DFT results

DFT (LDA) run on a (101) superlattice of rutile TiO2 and SiO2, 3 and 1 cation planes in turn, stress-free, space group P21/c, the ideal rutile cell's axes, single domain at 0 K and fixed strain (remark: the same calculation in r2SCAN+rVV10 missed its lab check; undoped rutile TiO2 comes out much too soft) finished: permittivity between fields of ±1 MV/cm (normal to the layers) = 68.8, polarization induced by 1 MV/cm (normal to the layers) = 6.01 μC/cm², energy density stored at 1 MV/cm (normal to the layers) = 2.97 J/cm³
r2SCAN on HSE06 geometries run on hafnium oxide HfO2 (space group Pca21, no. 29), titanium incorporated on the hafnium sublattice paired with carbon incorporated on the oxygen sublattice, q = +1, S = 1/2, 3-fold coordinated O site with a mean Hf–O distance of 2.10 Å, approximate C1 symmetry (remark: this charge is never the stable one; the electron may be partly the host's own) finished: net spin on all the C atoms = 0.62 electrons, net spin on all the Hf atoms = 0.03 electrons, net spin on all the O atoms = 0.22 electrons, net spin on all the Ti atoms = 0.13 electrons